r2SCAN predicts that NaH2Cl (P63/mmc) has an energy of formation of -1.0 eV per atom. r2SCAN predicts that orthorhombic Y3GaSi (No. 26) has a density of 4.91 g/cm³, an energy above competing phases of 22 meV/atom, a cohesive energy of 4.69 eV/atom and a states at Fermi level of 0.27 per eV per atom. r²SCAN+rVV10 gives Na4Sr2SnAs4 (P63cm) a calculated band gap of 0.7 eV. HSE06+D3 predicts that Sr3Fe2O5 (Immm) has a volume of 14 Å³ per atom. r2SCAN predicts that cubic Zn2Ge3O8 (No. 212) has a density of 5.71 g/cm³, an energy above competing phases of 5 meV/atom and a cohesive energy of 4.65 eV/atom. Experiment gives it a density of 5.72 g/cm³ (ordered spinel, X-ray density). r2SCAN gives trigonal NiPtAl3 (No. 164) an energy of formation of -0.8 eV per atom. r2SCAN predicts that BiCoO3 (I4/m) has an energy of formation of -1.3 eV per atom. r2SCAN gives orthorhombic MgRh3 (No. 44) a density of 9.79 g/cm³, an energy above competing phases of -11 meV/atom, a cohesive energy of 4.77 eV/atom and a states at Fermi level of 0.60 per eV per atom. r2SCAN gives monoclinic AgCd2F6 (No. 12) an energy of formation of -2.1 eV per atom. r2SCAN gives tetragonal Li2PtH4 (No. 123) a density of H s states at the Fermi level of 0.011 per eV per atom of any kind. r2SCAN gives monoclinic Pb2BrClF2 (No. 11) a density of 7.32 g/cm³, an energy above competing phases of 4 meV/atom and a cohesive energy of 3.61 eV/atom. r²SCAN+D4 gives rhombohedral P2Br3Cl4 (No. 146) a volume of 31 Å³ per atom.